Crystal	Symmetry	Case	Method	Remark	E_surf [J/m^2]
HfZrSn(101̄0) slab	P6̄2m	20.0 Å slab	HSE06	doubtful: it includes the strain energy of another functional's geometry	2.0
Cd4HgS4Se	Imm2	(010) surface, 4.2 Å film	HISS	doubtful: it includes the strain energy of another functional's geometry	0.3